Relaxed structures from a DFT study of interstitial O near the interface of HfO2/SiO2 on Si(110)

They can include metastable forms and reference structures, such as a clean host or a free molecule. Learned potentials proposed many of the starting structures, and made any amorphous part.

A periodic cell (H4Hf34O131Si122), relaxed in r2SCAN:
291
Lattice="10.8885 0 0 0 11.549 0 -0.6497 0.8591 35.8661" pbc="T T T"
Si 2.395 5.871 0.163
Si 6.714 7.965 0.245
Si 2.533 9.868 0.249
Si 8.017 5.982 0.312
Si 1.157 7.92 0.316
Si 7.89 10.039 0.319
Si 6.74 3.962 0.356
Si 1.22 0.238 0.543
Si 6.48 0.38 0.501
Si 2.577 2.148 0.453
Si 8.085 2.051 0.506
Si 1.099 3.955 0.519
Si 3.915 5.971 2.078
Si 5.302 7.91 2.172
Si 3.876 9.802 2.222
Si 5.336 4.071 2.276
Si 9.325 5.981 2.3
Si 10.709 7.92 2.285
Si 9.315 9.858 2.256
Si 5.17 0.209 2.387
Si 10.758 0.173 2.439
Si 9.427 2.101 2.404
Si 3.917 2.181 2.367
Si 10.688 4.059 2.433
Si 2.58 5.991 4.111
Si 6.629 0.19 4.234
Si 7.978 2.123 4.25
Si 6.649 4.074 4.228
Si 7.995 5.999 4.228
Si 1.178 7.897 4.209
Si 6.607 7.898 4.158
Si 2.56 9.797 4.2
Si 7.985 9.813 4.204
Si 1.236 0.187 4.298
Si 2.533 2.159 4.263
Si 1.197 4.091 4.298
Si 5.272 0.204 6.147
Si 5.276 4.066 6.137
Si 3.905 5.984 6.093
Si 5.271 7.896 6.096
Si 3.927 9.818 6.13
Si 9.349 9.815 6.142
Si 10.714 0.196 6.158
Si 3.924 2.139 6.154
Si 9.359 2.133 6.174
Si 10.716 4.072 6.216
Si 9.352 5.992 6.152
Si 10.733 7.899 6.153
Si 1.218 0.198 8.032
Si 6.601 7.895 8.031
Si 6.624 0.209 8.069
Si 2.567 2.135 8.075
Si 7.994 2.135 8.105
Si 1.203 4.055 8.139
Si 6.63 4.057 8.065
Si 2.573 5.969 8.069
Si 7.981 5.99 8.056
Si 1.222 7.909 8.066
Si 2.579 9.828 8.073
Si 7.967 9.814 8.066
Si 9.406 6.003 9.921
Si 10.689 11.733 9.872
Si 3.888 2.143 10.027
Si 9.398 2.129 10.017
Si 5.305 4.033 10.012
Si 3.911 5.936 10.036
Si -0.144 7.925 9.975
Si 5.242 7.891 9.958
Si 3.906 9.833 10.041
Si 9.342 9.822 9.981
Si 5.266 11.759 9.99
Si -0.168 4.078 10.073
Si 6.851 4.026 11.818
Si 8.086 6.002 11.818
Si 6.696 7.882 11.789
Si 1.115 11.737 11.756
Si 2.358 2.175 11.852
Si 1.24 7.876 11.882
Si 6.667 11.777 11.871
Si 8.11 2.063 11.991
Si 2.539 5.947 11.992
Si 8.029 9.827 11.952
Si 2.519 9.852 11.984
Si 1.021 4.077 12.132
Si 5.362 4.102 13.537
Si 5.147 0.449 13.623
Si 3.818 2.347 13.602
Si 5.377 8.009 13.689
Si -0.128 11.715 13.713
Si 4.06 6.012 13.809
Si 9.282 6.004 13.824
Si -0.069 7.789 13.797
Si 4.098 9.932 13.765
Si 9.492 9.691 13.852
Si 9.225 1.901 14.127
Si 10.444 3.996 14.165
O 1.246 11.851 14.677
H 5.85 0.732 14.877
H 8.291 6.224 14.916
O 6.361 8.325 14.967
O 3.267 2.785 15.131
O 5.618 3.953 15.208
O 0.859 7.811 15.191
O 3.491 5.48 15.299
O 8.758 9.337 15.296
O 8.238 1.479 15.408
O 3.865 9.72 15.395
O 0.265 4.231 15.666
Si 4.09 4.033 15.85
Si 7.274 9.228 15.941
O 6.836 10.787 16.104
Si 1.252 11.539 16.253
O 0.43 10.153 16.402
Si 7.606 0.58 16.629
Si 0.933 8.624 16.58
Si 3.45 9.924 16.922
O 0.489 1.158 17.003
O 2.692 11.361 16.954
Si -0.124 4.504 17.202
O 2.424 8.687 17.212
O 4.035 3.922 17.439
O 9.411 5.392 17.352
O 7.193 8.496 17.363
O 6.523 1.408 17.532
O 8.778 11.641 17.642
O -0.049 8.01 17.679
O 10.409 3.173 18.044
O 1.069 5.254 18.006
O 4.541 9.939 18.12
Si 0.464 1.927 18.401
O 7.054 5.878 18.637
Si 8.644 5.752 18.709
O 1.926 2.311 19.006
Si 6.509 1.793 19.116
O 8.986 7.327 19.167
Hf 6.857 7.928 19.191
Si 10.484 8.001 19.234
O 7.315 3.152 19.349
Hf 3.646 3.722 19.354
Hf 9.105 11.127 19.502
O -0.12 1.007 19.638
Si 1.256 5.551 19.612
O 4.999 2.058 19.749
O 4.783 7.907 19.668
Si 4.238 9.484 19.671
O 2.843 5.585 19.847
O 7.708 9.614 19.906
O 7.243 0.599 19.984
O 0.596 6.994 19.996
O 10.377 9.442 19.965
O 8.999 4.983 20.091
O 2.735 9.794 20.123
O 0.58 4.378 20.488
O 5.028 4.776 20.5
Hf 7.003 4.543 20.73
O 5.227 10.114 20.784
O 6.714 6.714 21.015
Hf 1.615 1.459 21.059
O 2.988 2.962 21.138
Hf 4.503 6.639 21.424
O 9.034 11.288 21.537
Hf 6.913 10.758 21.646
O 3.181 12.028 21.772
Hf 10.1 4.679 21.935
Hf 4.591 2.109 21.97
O 3.098 7.961 22.023
O 0.728 11.197 21.975
O 6.393 3.058 22.065
O 9.554 7.41 22.092
Hf 2.489 9.995 22.133
Hf 10 9.41 22.219
O 8.073 5.016 22.54
O 7.827 9.193 22.612
O 5.654 12.03 22.63
O 9.451 2.881 22.69
O 1.019 2.154 22.818
O 3.414 5.565 22.79
Hf 7.737 7.109 22.829
O 0.949 8.771 22.935
O 0.538 5.537 23.011
O 5.614 7.382 23.108
Hf 10.141 0.875 23.206
Hf 1.795 6.976 23.455
O 3.773 2.877 23.725
Hf 7.586 2.913 23.756
O 3.769 10.025 23.753
O 8.228 0.959 23.866
O 9.822 10.488 23.872
O 6.008 4.655 24.452
Hf 4.041 4.828 24.522
O 6.286 10.136 24.537
Hf 4.879 8.512 24.625
Hf 4.96 11.679 24.575
Hf 1.906 2.291 24.727
O 6.065 1.868 24.828
O 8.351 6.714 24.767
O 3.33 7.102 24.84
O 0.172 1.155 25.002
O 2.094 4.272 25.247
O 3.12 0.767 25.255
Hf 8.279 10.541 25.346
O 0.677 6.82 25.374
O 7.985 3.493 25.657
Hf 7.166 5.424 26.036
O 5.88 7.051 25.983
O 9.752 9.253 25.997
Hf 9.793 7.368 26.131
O 8.841 12.025 26.471
O 3.921 5.392 26.63
O 4.514 9.228 26.552
O 5.262 11.78 26.628
Hf 6.481 2.275 26.758
Hf 1.773 5.666 26.768
O 1.599 2.052 26.868
O 7.342 9.773 26.934
Hf -0.131 12.066 27.02
O 4.442 2.523 27.247
O 8.58 6.152 27.345
Hf 3.248 0.781 27.407
O 6.286 4.203 27.436
Hf 4.47 7.374 27.422
O 1.707 10.841 27.36
O 0.143 4.705 27.554
O 2.437 7.526 27.597
O -0.161 7.465 28.017
Hf 5.838 10.262 27.989
Hf 1.151 9.029 28.237
O -0.456 1.767 28.446
Hf 4.413 4.205 28.395
O 2.461 4.547 28.445
O 6.841 1.341 28.489
O 10.367 10.451 28.494
Hf 1.024 3.053 28.664
O 5.296 8.524 28.903
Hf 9.788 5.702 28.977
O 4.941 6.073 28.994
O 4.251 11.459 29.026
O 2.575 1.835 29.274
O 8.26 4.654 29.72
O 7.022 10.26 29.775
Si 9.673 10.601 29.93
O 8.095 11.263 29.949
Si 7.239 1.194 30.027
O 0.194 4.326 30.124
O 1.763 8.998 30.053
O 4.669 3.318 30.289
O 9.41 9.183 30.526
Hf 4.045 1.161 30.579
O 8.332 2.22 30.565
Hf 5.383 7.254 30.587
O 9.787 6.722 30.686
O 7.275 7.527 30.913
O -0.377 11.588 30.854
O 5.985 1.023 30.984
Si 8.176 3.772 31.057
Si 8.809 7.867 31.238
O 4.018 8.424 31.369
Si 2.424 8.508 31.47
O 0.472 2.349 31.718
Si 0.066 3.924 31.706
Si 5.187 4.069 31.687
O 4.856 5.624 31.673
O 6.787 3.897 31.861
O 1.823 7.058 31.874
O 9.394 4.081 32.103
O 3.257 11.801 32.128
Si -0.186 0.94 32.176
O 1.116 4.697 32.653
O 1.993 9.516 32.65
O 4.408 3.143 32.796
O 8.86 8.241 32.813
O 9.276 1.12 32.91
Si 1.31 6.236 33.155
Si 2.279 11.022 33.151
O 0.846 11.769 33.166
O -0.157 6.667 33.642
Si 9.565 7.654 34.117
Si 4.342 3.08 34.425
Si 8.943 1.17 34.49
O 2.289 6.446 34.455
O 2.764 10.925 34.707
O 8.112 2.507 34.895
O 2.797 3.081 34.906
O 5.101 4.427 34.944
H 5.159 8.783 34.923
O 8.172 11.342 34.882
O 5.023 1.708 34.977
O 8.481 6.809 34.965
O 10.226 8.845 34.997
O -0.531 1.295 35.224
H -0.493 4.633 35.245

A periodic cell (H4Hf34O131Si122), relaxed in r2SCAN:
291
Lattice="10.8885 0 0 0 11.549 0 -0.6497 0.8591 35.8661" pbc="T T T"
Si 2.409 5.837 0.17
Si 8.003 6.037 0.218
Si 2.544 9.87 0.239
Si 6.766 3.98 0.317
Si 1.205 7.903 0.325
Si 6.688 8 0.252
Si 7.905 10.046 0.343
Si 1.228 0.23 0.547
Si 6.503 0.389 0.522
Si 2.595 2.13 0.466
Si 8.103 2.067 0.511
Si 1.111 3.929 0.547
Si 3.934 5.966 2.077
Si 9.335 5.99 2.226
Si 5.3 7.921 2.182
Si 3.887 9.815 2.215
Si 5.369 4.08 2.258
Si 10.731 7.921 2.276
Si 9.332 9.856 2.267
Si 5.188 0.215 2.401
Si 10.762 0.179 2.438
Si 9.434 2.109 2.413
Si 3.944 2.19 2.368
Si 10.692 4.066 2.444
Si 2.596 5.995 4.109
Si 6.646 0.193 4.243
Si 6.668 4.083 4.216
Si 8.017 6.007 4.181
Si 1.193 7.901 4.205
Si 6.62 7.901 4.155
Si 2.568 9.807 4.191
Si 7.999 9.814 4.211
Si 1.248 0.199 4.292
Si 7.989 2.128 4.257
Si 2.548 2.171 4.257
Si 1.208 4.101 4.303
Si 5.283 0.21 6.149
Si 3.938 2.149 6.149
Si 5.292 4.075 6.127
Si 3.919 5.99 6.091
Si 9.364 6.001 6.123
Si 5.285 7.902 6.093
Si 10.748 7.905 6.148
Si 3.938 9.824 6.122
Si 9.366 9.822 6.143
Si 10.728 0.205 6.154
Si 9.373 2.141 6.177
Si 10.728 4.08 6.218
Si 1.233 0.206 8.027
Si 7.995 5.998 8.034
Si 6.615 7.903 8.027
Si 6.636 0.217 8.07
Si 2.581 2.144 8.072
Si 8.006 2.144 8.105
Si 1.215 4.064 8.139
Si 6.643 4.066 8.057
Si 2.586 5.977 8.067
Si 1.234 7.915 8.063
Si 2.591 9.835 8.066
Si 7.981 9.822 8.065
Si 9.419 6.011 9.905
Si 10.703 11.743 9.868
Si 9.41 2.138 10.015
Si 3.901 2.153 10.024
Si 5.318 4.043 10.007
Si 3.924 5.946 10.034
Si -0.132 7.933 9.971
Si 5.256 7.9 9.953
Si 3.918 9.842 10.035
Si 9.356 9.831 9.979
Si 5.277 11.768 9.99
Si -0.156 4.087 10.071
Si 6.862 4.036 11.813
Si 8.099 6.011 11.805
Si 6.711 7.891 11.781
Si 1.128 11.749 11.753
Si 2.372 2.186 11.852
Si 1.251 7.884 11.879
Si 8.041 9.838 11.948
Si 6.677 11.786 11.872
Si 8.121 2.073 11.988
Si 2.554 5.957 11.992
Si 2.528 9.861 11.976
Si 1.034 4.088 12.13
Si 5.376 4.112 13.536
Si 5.155 0.456 13.623
Si 3.832 2.358 13.604
Si 5.391 8.021 13.68
Si -0.117 11.73 13.709
Si 4.075 6.022 13.81
Si 9.293 6.016 13.814
Si -0.06 7.801 13.793
Si 9.505 9.706 13.847
Si 4.106 9.938 13.754
Si 9.236 1.916 14.122
Si 10.456 4.01 14.161
O 1.254 11.87 14.675
H 5.855 0.728 14.881
H 8.296 6.235 14.901
O 6.376 8.349 14.954
O 3.283 2.798 15.135
O 5.635 3.963 15.208
O 0.861 7.826 15.192
O 3.51 5.492 15.302
O 8.774 9.352 15.293
O 8.248 1.496 15.404
O 3.869 9.715 15.383
O 0.276 4.247 15.662
Si 4.109 4.045 15.852
Si 7.289 9.244 15.934
O 6.855 10.803 16.111
Si 1.267 11.555 16.25
O 0.441 10.172 16.402
Si 7.623 0.599 16.629
Si 0.937 8.64 16.579
Si 3.459 9.929 16.91
O 2.713 11.372 16.939
O 0.518 1.176 17.012
Si -0.107 4.523 17.2
O 2.429 8.7 17.21
O 4.056 3.933 17.443
O 9.427 5.41 17.352
O 7.202 8.502 17.351
O 6.538 1.427 17.53
O 8.801 11.668 17.639
O -0.042 8.03 17.681
O 10.435 3.191 18.045
O 1.087 5.275 18
O 4.549 9.944 18.108
Si 0.494 1.949 18.407
O 7.068 5.901 18.638
Si 8.659 5.775 18.706
O 1.955 2.331 19.016
Si 6.525 1.818 19.113
O 8.997 7.349 19.17
Hf 6.867 7.955 19.181
Si 10.497 8.02 19.239
O 7.324 3.182 19.339
Hf 3.669 3.73 19.36
Hf 9.14 11.154 19.496
O -0.092 1.031 19.645
Si 1.274 5.566 19.607
O 4.788 7.923 19.665
Si 4.242 9.501 19.661
O 5.019 2.072 19.759
O 2.86 5.599 19.85
O 7.732 9.641 19.879
O 7.277 0.631 19.975
O 0.607 7.005 19.995
O 10.401 9.465 19.964
O 9.017 5.002 20.086
O 2.748 9.829 20.13
O 0.602 4.384 20.477
O 5.042 4.796 20.507
Hf 7.017 4.566 20.726
O 5.247 10.138 20.755
O 6.717 6.737 21.01
Hf 1.634 1.484 21.08
O 3.017 2.977 21.151
Hf 4.507 6.656 21.419
O 9.059 11.313 21.535
Hf 6.932 10.784 21.607
O 3.199 12.05 21.801
Hf 10.116 4.67 21.92
Hf 4.607 2.126 22.003
O 3.106 7.984 22.007
O 0.747 11.22 21.994
O 6.412 3.072 22.055
O 9.569 7.467 22.081
Hf 2.516 10.016 22.147
Hf 10.019 9.452 22.223
O 8.097 5.041 22.529
O 7.819 9.232 22.593
O 5.677 12.019 22.633
O 9.467 2.881 22.673
O 1.039 2.182 22.836
O 3.415 5.592 22.797
Hf 7.752 7.151 22.795
O 0.969 8.801 22.942
O 0.534 5.563 22.991
O 5.623 7.431 23.107
Hf 10.165 0.894 23.232
Hf 1.803 6.995 23.441
O 3.765 2.919 23.736
Hf 7.603 2.919 23.74
O 3.811 10.03 23.772
O 8.256 0.987 23.892
O 9.819 10.5 23.892
O 5.985 4.714 24.434
Hf 4.02 4.868 24.547
Hf 4.905 8.502 24.646
O 6.321 10.134 24.631
Hf 5.008 11.683 24.588
O 8.344 6.77 24.734
O 6.057 1.902 24.774
Hf 1.937 2.314 24.756
O 3.349 7.143 24.825
O 0.208 1.162 25.015
O 3.166 0.777 25.267
O 2.1 4.297 25.296
O 0.721 6.826 25.341
Hf 8.314 10.544 25.401
O 7.973 3.538 25.633
Hf 7.164 5.465 25.99
O 5.88 7.101 26.012
O 9.792 9.24 26.015
Hf 9.825 7.352 26.073
O 8.882 12.038 26.486
O 4.566 9.265 26.646
Hf 6.443 2.369 26.725
O 3.898 5.464 26.668
O 5.339 11.835 26.652
Hf 1.768 5.725 26.83
O 1.623 2.046 26.886
O 7.42 9.795 27.049
Hf -0.09 12.075 27.045
O 4.399 2.59 27.176
O 8.614 6.145 27.293
Hf 3.291 0.798 27.414
O 6.231 4.31 27.369
O 1.738 10.853 27.39
O 0.167 4.641 27.542
Hf 4.516 7.365 27.514
O 2.499 7.596 27.655
O -0.055 7.35 27.915
Hf 5.816 10.217 27.956
Hf 1.088 9.048 28.225
Hf 4.418 4.216 28.422
O -0.41 1.751 28.491
O 6.782 1.782 28.55
O 2.471 4.577 28.488
O 10.339 10.44 28.45
Hf 1.068 3.037 28.69
Hf 9.806 5.639 28.913
O 5.487 8.506 28.98
O 4.331 11.445 29.02
O 4.957 6.066 29.051
O 2.646 1.819 29.262
O 7.959 11.343 29.539
O 8.273 4.665 29.728
Si 9.398 10.625 29.763
Si 7.283 1.216 29.96
O 0.2 4.316 30.118
O 1.451 8.978 30.102
O 8.944 9.16 30.207
O 4.663 3.31 30.31
O 9.891 6.789 30.538
Hf 4.104 1.143 30.599
O 8.343 2.216 30.631
Hf 5.286 7.272 30.727
O 6.032 0.944 30.936
O 10.274 11.411 30.865
Si 8.164 3.773 31.066
O 7.422 7.193 31.19
Si 8.945 7.894 31.169
O 3.762 8.365 31.153
Si 2.202 8.462 31.454
O 0.375 2.263 31.587
Si 0.042 3.857 31.683
Si 5.164 4.063 31.709
O 4.761 5.602 31.737
O 6.769 3.943 31.854
O 1.658 7.01 31.907
O 6.601 8.228 31.927
Si -0.292 0.855 32.086
O 9.388 4.1 32.102
O 3.252 11.744 32.092
O 1.097 4.595 32.662
O 9.26 8.394 32.659
O 1.952 9.469 32.681
O 4.422 3.085 32.802
O 9.239 1.114 32.919
Si 2.235 11.002 33.11
O 0.802 11.736 33.052
Si 1.249 6.134 33.189
O -0.216 6.527 33.734
Si 9.619 7.693 34.058
Si 4.352 3.054 34.433
Si 8.965 1.162 34.5
O 2.266 6.377 34.452
O 2.716 10.957 34.67
O 8.347 7.002 34.77
O 8.144 2.502 34.918
O 2.808 3.066 34.914
O 5.112 4.409 34.927
H 5.123 8.849 34.937
O 8.203 11.335 34.917
O 5.036 1.689 34.997
O -0.593 8.822 34.993
O -0.487 1.284 35.195
H -0.496 4.593 35.288

A periodic cell (H4Hf34O131Si122), relaxed in r2SCAN:
291
Lattice="10.8885 0 0 0 11.549 0 -0.6497 0.8591 35.8661" pbc="T T T"
Si 2.37 5.901 0.147
Si 6.69 7.954 0.242
Si 6.738 3.937 0.318
Si 7.997 5.976 0.293
Si 1.125 7.945 0.304
Si 2.543 9.864 0.254
Si 7.883 10.017 0.296
Si 2.557 2.143 0.429
Si 1.215 0.224 0.536
Si 6.483 0.356 0.505
Si 8.092 2.026 0.462
Si 1.094 3.966 0.489
Si 3.901 5.97 2.062
Si 5.327 4.064 2.244
Si 5.291 7.905 2.173
Si 3.872 9.798 2.229
Si 9.308 9.855 2.24
Si 3.904 2.175 2.345
Si 9.312 5.972 2.282
Si 10.692 7.916 2.278
Si 5.167 0.206 2.387
Si 10.758 0.165 2.436
Si 9.426 2.092 2.373
Si 10.684 4.054 2.409
Si 2.573 5.984 4.1
Si 6.624 0.189 4.231
Si 7.975 2.12 4.226
Si 2.528 2.155 4.25
Si 6.638 4.067 4.204
Si 7.988 5.991 4.214
Si 1.17 7.89 4.198
Si 6.603 7.892 4.152
Si 2.551 9.792 4.2
Si 7.977 9.811 4.19
Si 1.23 0.184 4.297
Si 1.189 4.084 4.282
Si 5.267 0.2 6.143
Si 3.917 2.135 6.144
Si 5.272 4.06 6.122
Si 3.899 5.978 6.082
Si 9.344 5.986 6.14
Si 5.267 7.891 6.091
Si 10.725 7.893 6.144
Si 3.922 9.813 6.127
Si 9.343 9.811 6.13
Si 10.706 0.193 6.154
Si 9.351 2.13 6.158
Si 10.71 4.066 6.204
Si 1.211 0.194 8.027
Si 7.977 5.984 8.047
Si 6.596 7.889 8.026
Si 6.619 0.205 8.064
Si 2.561 2.131 8.068
Si 7.989 2.131 8.094
Si 1.197 4.05 8.13
Si 6.624 4.052 8.053
Si 2.568 5.964 8.061
Si 1.215 7.903 8.059
Si 2.573 9.823 8.068
Si 7.963 9.809 8.057
Si 9.402 5.998 9.914
Si 10.685 11.729 9.868
Si 3.882 2.139 10.021
Si 9.392 2.125 10.009
Si 5.3 4.029 10.004
Si 3.905 5.932 10.03
Si -0.148 7.92 9.971
Si 5.238 7.886 9.954
Si 3.901 9.828 10.037
Si 9.338 9.817 9.974
Si 5.261 11.755 9.986
Si -0.172 4.074 10.067
Si 6.845 4.021 11.812
Si 8.082 5.997 11.813
Si 6.692 7.877 11.787
Si 1.111 11.733 11.753
Si 2.356 2.17 11.851
Si 1.235 7.871 11.882
Si 8.024 9.823 11.946
Si 6.662 11.773 11.867
Si 8.106 2.059 11.986
Si 2.536 5.943 11.99
Si 2.514 9.847 11.98
Si 1.018 4.072 12.129
Si 5.359 4.097 13.534
Si 5.144 0.441 13.622
Si 3.817 2.341 13.603
Si 5.374 8.005 13.688
Si -0.131 11.71 13.71
Si 4.058 6.006 13.808
Si 9.277 6 13.821
Si -0.076 7.786 13.797
Si 9.486 9.688 13.848
Si 4.092 9.926 13.761
Si 9.225 1.898 14.123
Si 10.442 3.995 14.165
O 1.24 11.845 14.677
H 5.852 0.716 14.875
H 8.285 6.219 14.912
O 6.354 8.327 14.969
O 3.268 2.78 15.134
O 5.619 3.949 15.205
O 0.843 7.812 15.199
O 3.491 5.474 15.3
O 8.753 9.334 15.294
O 8.241 1.472 15.407
O 3.856 9.713 15.391
O 0.261 4.233 15.669
Si 4.092 4.028 15.85
Si 7.271 9.225 15.943
O 6.838 10.785 16.117
Si 1.249 11.539 16.253
O 0.422 10.156 16.412
Si 7.615 0.577 16.632
Si 0.922 8.625 16.586
Si 3.444 9.918 16.918
O 0.498 1.165 17.006
O 2.691 11.358 16.951
Si -0.119 4.508 17.207
O 2.416 8.685 17.213
O 4.042 3.919 17.441
O 9.416 5.397 17.362
O 7.191 8.488 17.365
O 6.537 1.413 17.535
O 8.79 11.639 17.643
O -0.052 8.014 17.694
O 1.075 5.258 18.01
O 10.42 3.177 18.052
O 4.533 9.933 18.118
Si 0.479 1.933 18.404
Si 8.653 5.759 18.719
O 7.061 5.883 18.654
O 1.941 2.314 19.01
Si 6.525 1.802 19.117
O 8.99 7.333 19.183
Hf 6.861 7.937 19.197
Si 10.49 8.005 19.251
O 7.321 3.166 19.351
Hf 3.659 3.72 19.358
Hf 9.129 11.129 19.501
O -0.102 1.01 19.642
Si 1.264 5.551 19.617
O 4.782 7.911 19.676
Si 4.237 9.489 19.672
O 5.015 2.056 19.755
O 2.852 5.586 19.853
O 7.723 9.622 19.898
O 7.271 0.613 19.983
O 0.6 6.99 20.007
O 10.391 9.446 19.981
O 9.011 4.986 20.099
O 2.74 9.802 20.142
O 0.594 4.374 20.493
O 5.035 4.779 20.508
Hf 7.011 4.552 20.736
O 5.241 10.128 20.765
O 6.711 6.723 21.028
Hf 1.626 1.458 21.067
O 3.007 2.953 21.141
Hf 4.5 6.638 21.424
O 9.051 11.291 21.541
Hf 6.928 10.769 21.626
O 3.189 12.026 21.8
Hf 10.11 4.663 21.936
Hf 4.605 2.099 21.977
O 3.097 7.962 22.032
O 0.734 11.199 21.998
O 6.403 3.057 22.068
O 9.555 7.447 22.107
Hf 2.497 9.994 22.155
Hf 10.005 9.435 22.252
O 8.086 5.028 22.537
O 7.805 9.214 22.62
O 5.666 12.009 22.644
O 9.452 2.881 22.697
O 1.023 2.175 22.807
O 3.416 5.571 22.8
Hf 7.746 7.121 22.832
O 0.529 5.55 23.015
O 0.957 8.78 22.964
O 5.614 7.39 23.125
Hf 10.142 0.884 23.216
Hf 1.796 6.977 23.469
O 3.787 2.89 23.722
Hf 7.586 2.909 23.762
O 3.788 10.007 23.781
O 8.228 0.967 23.86
O 9.808 10.504 23.91
O 6.015 4.663 24.456
Hf 4.047 4.83 24.531
Hf 4.891 8.483 24.644
O 6.285 10.117 24.648
Hf 4.961 11.676 24.589
Hf 1.917 2.311 24.722
O 6.08 1.85 24.84
O 8.353 6.709 24.768
O 3.343 7.101 24.854
O 0.194 1.182 24.99
O 3.122 0.788 25.242
O 2.101 4.289 25.25
O 0.697 6.829 25.386
Hf 8.265 10.562 25.419
O 7.994 3.504 25.662
Hf 7.177 5.423 26.039
O 5.888 7.063 26.019
O 9.663 9.218 26.008
Hf 9.8 7.343 26.141
O 8.878 12.084 26.457
O 3.93 5.383 26.649
O 4.516 9.194 26.629
O 5.214 11.759 26.644
Hf 6.51 2.302 26.773
Hf 1.779 5.669 26.79
O 1.604 2.08 26.883
Hf -0.099 12.129 27.015
O 7.362 9.931 27.118
O 4.45 2.531 27.194
O 8.593 6.146 27.345
O 1.76 10.846 27.318
Hf 3.249 0.797 27.41
O 6.279 4.23 27.438
Hf 4.482 7.305 27.483
O 0.159 4.72 27.581
O 2.458 7.523 27.622
O -0.152 7.487 28.029
Hf 5.695 10.187 27.957
Hf 1.152 9.065 28.245
Hf 4.412 4.141 28.412
O -0.439 10.547 28.438
O 6.857 1.485 28.52
O -0.443 1.806 28.466
O 2.477 4.548 28.466
Hf 1.044 3.07 28.719
Hf 9.788 5.731 29.006
O 4.898 6.014 29.041
O 5.368 8.457 28.988
O 4.268 11.418 29.026
O 2.633 1.84 29.271
O 8.251 4.679 29.708
O 8.277 11.392 29.849
Si 9.771 10.848 29.877
Si 7.357 1.155 30.015
O 1.828 9.067 30.033
O 0.188 4.381 30.138
O 8.402 8.861 30.196
O 4.72 3.246 30.294
Hf 4.13 1.125 30.596
O 9.759 9.362 30.572
O 8.272 2.294 30.668
O 9.709 6.708 30.747
Hf 5.242 7.143 30.688
O -0.121 11.679 30.826
O 6.054 0.844 30.913
Si 8.126 3.848 31.08
O 7.067 7.035 31.306
Si 8.549 7.657 31.32
O 3.992 8.446 31.449
Si 2.395 8.574 31.483
Si 0.029 4.005 31.728
Si 5.128 4.038 31.704
O 4.573 5.529 31.694
O 0.475 2.448 31.75
O 1.764 7.129 31.85
O 6.732 4.039 31.876
O 9.356 4.165 32.119
O 3.347 11.769 32.148
Si -0.094 0.997 32.183
O 1.93 9.583 32.646
O 1.082 4.776 32.67
O 4.42 3.032 32.787
O 8.796 8.291 32.791
O 9.339 1.067 32.887
Si 1.278 6.315 33.147
Si 2.324 11.057 33.175
O 0.957 11.913 33.217
O -0.184 6.752 33.642
Si 9.524 7.727 34.099
Si 4.332 3.028 34.419
O 2.27 6.521 34.436
Si 8.936 1.122 34.452
O 2.802 10.898 34.728
O 8.104 2.468 34.845
O 8.129 11.31 34.829
O 2.785 3.06 34.886
O 5.096 4.385 34.909
O 8.461 6.854 34.949
H 5.131 8.775 34.923
O 5.001 1.663 34.992
O 10.186 8.911 34.99
H -0.507 4.65 35.221
O -0.576 1.23 35.252
